Computed values

compound  symmetry  case  functional  result
LiPbTiH₆  No. 216  +2% equibiaxial strain in (001)  r²SCAN  N(E) within ~0.2 eV of E_F 0.331 states/eV per atom; near-E_F spin polarization 75.14 %; largest local spin magnetic moment μ_spin 0.597 μ_B
WReSe₄  No. 187  -  LDA  N(E) within ~0.2 eV of E_F 0.624 states/eV per atom